First-principles data

MACE-MPA-0 (machine-learned potential) gives Pd9WMgLi [I4/mmm, no. 139] a bulk modulus of 133 GPa.
Hartree-Fock predicts that orthorhombic barium orthosilicate has a calculated band gap of 14.76 eV.
DFT (r2SCAN) predicts that the (110) surface of Zr5C2N3 [I4/mmm] (4.6 Å film) has a mean distance to the nearest neighbour of 2.220 Å, a distance between the film's outermost nuclei of 2.313 Å and a shortest distance between two atoms of 2.186 Å.
r²SCAN+rVV10 gives Mo2WSTe3Se2 [Cm, no. 8] a volume of 23.3 Å³ per atom.
hybrid DFT (HSE06) gives the neutral H_i defect in SrSbAsO6 [P312, no. 149] (27-atom cell, μi = μi(pure element)) a defect formation energy of 1.25 eV.
DFT (r2SCAN) gives the Pb_In defect in In2Tl3I5 [C2/m, no. 12] (1 out of 6) a lattice constant a of 16.44 Å, a lattice constant b of 4.945 Å, a lattice constant c of 12.17 Å, a mean distance from the doped site to its 6 nearest neighbours of 3.300 Å and a change in volume per atom of -0.803 %.
HSE06@PBE gives Se substituting for I (next to 2 I) in SbI3Cl8 [P-1] (16.7% Se) (remark: doubtful) a calculated widest gap near the Fermi level of 0.705 eV.
DFT (r2SCAN) predicts that the N_S defect (site 3 of 5) in ordered Zr0.6Ti0.4S2 [P-1, no. 2] (1 out of 20) (remark: doubtful: it includes the strain energy of another functional's geometry) has a substitution energy of 1.66 eV.